{"compound": "MnFePt3Ni3", "space_group": "P-4m2", "system": "Mn-site Ti, 1 out of 4", "method": "GGA-PBEsol", "energy of substitution [eV]": -1.98}
{"compound": "CdCN2 (cadmium carbodiimide)", "space_group": "R-3m", "system": "Cd-site Ti, 1 out of 16", "method": "MACE-MPA-0+D3(BJ) (machine-learned potential)", "energy of substitution [eV]": -3.02}
{"compound": "LaTiAlGe2", "space_group": "I-4m2", "system": "W substituting for Ti, 1 in 5", "method": "DFT-LDA", "remark": "doubtful: it includes the strain energy of another functional's geometry", "energy of substitution [eV]": 1.83}
{"compound": "Sc2Cu2Zn", "space_group": "P4/mbm", "system": "Zn-site Ag, 1 out of 6", "method": "PET-OMat-S (machine-learned potential)", "energy of substitution [eV]": 0.08}
{"compound": "MgIn2O4 (magnesium indate)", "space_group": "Imma", "system": "In-site Cd (6-fold site), 1 out of 8", "method": "PET-OMat-S+D3(BJ) (machine-learned potential)", "energy of substitution [eV]": 2.90}
{"compound": "TiSnS3Se", "space_group": "Imm2", "system": "Se-site Te, 1 out of 6", "method": "GGA-PBEsol", "energy of substitution [eV]": 0.30}
{"compound": "Ir4Zn3Si", "space_group": "I4/mmm", "system": "Zn-site In (14-fold site), 1 out of 12", "method": "vdW-DF-cx", "remark": "doubtful: it includes the strain energy of another functional's geometry", "energy of substitution [eV]": 0.47}
{"compound": "Ba4PdAg3", "space_group": "Pmm2", "system": "In substituting for Pd, 1 in 4", "method": "GGA-PBEsol", "energy of substitution [eV]": 0.29}
{"compound": "Ag2SiS3", "space_group": "Cmc21", "system": "Si-site Ga, 1 out of 6", "method": "r2SCAN meta-GGA", "energy of substitution [eV]": 0.46}
{"compound": "Ra2YOsO6", "space_group": "Fm-3m", "system": "N substituting for O, 1 in 18", "method": "GGA-PBEsol", "remark": "not the ground state", "energy of substitution [eV]": 3.06}
{"compound": "Au5In", "space_group": "P4/mmm", "system": "Au-site Ag (next to 9 Au and 1 In), 1 out of 20", "method": "GGA-PBEsol", "energy of substitution [eV]": -0.08}
{"compound": "NbAgIn2", "space_group": "P4/mmm", "system": "Ag-site Mg, 1 out of 8", "method": "N12", "remark": "doubtful: it includes the strain energy of another functional's geometry", "energy of substitution [eV]": 0.11}